Compound  Symmetry  Theory  N adsorption energy (RPBE) [eV]
orthorhombic ThMnNi4(110) surface  Cmmm, no. 65  RPBE  -1.40